SrSc₂In₃ [P4/mmm, tetragonal], neutral scandium on the indium site (13-fold site), simulation box of 24 atoms by HISS -> average DOS within approximately ±0.4 eV of the Fermi level 0.620 states/eV per atom
NaReF₆ [Fm-3m, cubic], (001)-oriented surface, 8.4 Å slab by GGA-PBEsol -> net magnetization 0.25 μB/atom